First-principles data

Formula  Symmetry  System  Method  Remark  Result
cubic diamond (C)  -  interstitial Li atom, lowest-energy structure on the migration pathway  r²SCAN  this method missed its lab check  relaxation volume (charge +1, Fermi level at the valence band top) 5.6 Å³; relaxation volume (charge +1, Fermi level at the conduction band bottom) 6.4 Å³
rhombohedral LaAlO3  R-3c  interstitial H next to interstitial H, in its lowest form at each charge  DD-r2SCAN  rough, as the host's stress is far from linear; not checked against measurements  relaxation volume (charge 0) 7.8 Å³; slope of the formation energy with tensile biaxial strain in the (001) plane (charge 0) -97 meV/%; slope of the formation energy with tensile strain under uniaxial stress along [100] (charge 0, minimum over orientations) -74 meV/%; slope of the formation energy with tensile strain under uniaxial stress along [100] (charge 0, maximum over orientations) 22 meV/%
wurtzite GaN  P63mc  B on Ga's site next to interstitial F, in its lowest form at each charge  r²SCAN  not checked against measurements  relaxation volume (charge -1, Fermi level at the valence band top) 2.3 Å³; relaxation volume (charge -1, Fermi level at the conduction band bottom) -3.5 Å³; slope of the formation energy with tensile biaxial strain in the (001) plane (charge -1, Fermi level at the valence band top) 260 meV/%; slope of the formation energy with tensile strain under uniaxial stress along [100] (charge -1, Fermi level at the valence band top) 88 meV/%
4H-SiC  P63mc  interstitial N next to interstitial O, in its lowest form at each charge  r²SCAN  not checked against measurements  relaxation volume (charge +1, Fermi level at the valence band top) 17.9 Å³; relaxation volume (charge +1, Fermi level at the conduction band bottom) 18.3 Å³; slope of the formation energy with tensile biaxial strain in the (001) plane (charge +1, Fermi level at the valence band top) -278 meV/%; slope of the formation energy with tensile strain under uniaxial stress along [100] (charge +1, Fermi level at the valence band top, minimum over orientations) -157 meV/%; slope of the formation energy with tensile strain under uniaxial stress along [100] (charge +1, Fermi level at the valence band top, maximum over orientations) -23 meV/%
monoclinic ZrO2  -  Li incorporated on the Zr sublattice, ground-state structure at each charge state q  r²SCAN  not checked against measurements  relaxation volume (charge -3, Fermi level at the valence band top) 6.4 Å³; relaxation volume (charge -3, Fermi level at the conduction band bottom) 6.1 Å³; slope of the formation energy with tensile biaxial strain in the (001) plane (charge -3, Fermi level at the valence band top) -145 meV/%; slope of the formation energy with tensile strain under uniaxial stress along [100] (charge -3, Fermi level at the valence band top) -138 meV/%
c-Si  -  interstitial Ti atom, lowest-energy structure on the migration pathway  HSE  the same calculation in r2SCAN missed its lab check  relaxation volume (charge +1, Fermi level at the valence band top) 8.8 Å³; relaxation volume (charge +1, Fermi level at the conduction band bottom) 6.0 Å³
HfO2  Pca21  interstitial Be, in the lowest form on its migration path  r²SCAN  not checked against measurements  relaxation volume (charge +2, Fermi level at the valence band top) 4.4 Å³; relaxation volume (charge +2, Fermi level at the conduction band bottom) 8.0 Å³
beta-Si3N4  -  Mg incorporated on the Si sublattice complexed with a N monovacancy, ground-state structure at each charge state q  DD-r2SCAN  not checked against measurements  relaxation volume (charge -1, Fermi level at the valence band top) 3.2 Å³; relaxation volume (charge -1, Fermi level at the conduction band bottom) 0.9 Å³; slope of the formation energy with tensile biaxial strain in the (001) plane (charge -1, Fermi level at the valence band top) 0 meV/%; slope of the formation energy with tensile strain under uniaxial stress along [100] (charge -1, Fermi level at the valence band top, minimum over orientations) -64 meV/%; slope of the formation energy with tensile strain under uniaxial stress along [100] (charge -1, Fermi level at the valence band top, maximum over orientations) 38 meV/%
fcc Ir  -  substitutional Au dopant  GGA-PBEsol  this method missed its lab check  relaxation volume 2.7 Å³; slope of the formation energy with tensile biaxial strain in the (111) plane -97 meV/%; slope of the formation energy with tensile strain under uniaxial stress along [100] -28 meV/%
Al3Nb  I4/mmm, #139  V_Nb–F complex, F in 2-fold Al coordination  r²SCAN  rough, from a coarse k-mesh  relaxation volume 2.3 Å³
CsCl-type AlNi  -  Ag incorporated on the Ni sublattice  r²SCAN  not checked against measurements  relaxation volume 8.3 Å³; slope of the formation energy with tensile biaxial strain in the (001) plane -66 meV/%; slope of the formation energy with tensile strain under uniaxial stress along [100] -20 meV/%
beta-Ga2O3  C2/m, #12  Os incorporated on the Ga sublattice, ground-state structure at each charge state q  r²SCAN  not checked against measurements  relaxation volume (charge +1, Fermi level at the valence band top) 3.5 Å³; relaxation volume (charge +1, Fermi level at the conduction band bottom) 10.7 Å³